a-Ta2O5 (4.7 OH/nm²), reaction O-H* + MoO2Cl2 → O-MoOCl2(OH)* at a full inhibitor layer of butylphosphonic acid (bound by BuPO3H2 + OH* → PC4H10O3* + H2O; 4.7 per nm²), less one molecule per cell,, cell footprint 1.27 nm², gas pressure set to 10 Pa; transition-state theory on HSE06-D3(BJ)//r2SCAN+rVV10 (remark: not checked against measurements; a surface atom is drawn up, over an unknown barrier; an unconfirmed saddle; one patch of a glass that a learned potential made; the reference layer relaxed to a lower form; the slab has a lower form; with estimated vibrations); log k (base 10, k in s⁻¹) for the surface reaction from the adsorbed state at 400 °C: -4.3
Ge(100)-p(2×2) (bare surface, buckled dimers), reaction Ge2H6 → GeH3* + GeH3*, cell footprint 1.28 nm², gas pressure set to 10 Pa; transition-state theory on optB88-vdW//r2SCAN+rVV10 (remark: r2SCAN+rVV10 missed its lab check on sticking probabilities; a lower path may exist; with estimated vibrations); log k (base 10, k in s⁻¹) for the surface reaction from the adsorbed state at 250 °C: 5.3
bare W(110), reaction [C2H5O]* + Ru(tmm)(CO)3 → [C2H5O]Ru(tmm)(CO)2* + CO (Ru(tmm)(CO)3 = tricarbonyl(trimethylenemethane)ruthenium) at a full inhibitor layer of ethanol (bound by EtOH → C2H5O* + ½ H2; 6.7 per nm²), less one molecule per cell,, 1.48 nm² cell, gas at 10 Pa; transition-state theory on optB88-vdW//r2SCAN+rVV10 (remark: not checked against measurements; from a constrained structure, not a true saddle; the reference layer relaxed to a lower form; with estimated vibrations); log k (base 10, k in s⁻¹) for the surface reaction from the adsorbed state at 250 °C: -29.5
hydroxylated monoclinic ZrO2(-111), with 4.5 bridging OH per nm², reaction Ru(tmm)(CO)3 → Ru(tmm)(CO)2* + CO (Ru(tmm)(CO)3 = tricarbonyl(trimethylenemethane)ruthenium) at a full inhibitor layer of 3-hexyne (bound by hexyne + H* → C6H11*; 3.0 per nm²), less one molecule per cell,, 1.33 nm² cell, gas at 10 Pa; transition-state theory on HSE06-D3(BJ)//r2SCAN+rVV10 (remark: not checked against measurements; an unconfirmed saddle; the reference layer relaxed to a lower form; with estimated vibrations); log k (base 10, k in s⁻¹) for the surface reaction from the adsorbed state at 250 °C: -6.5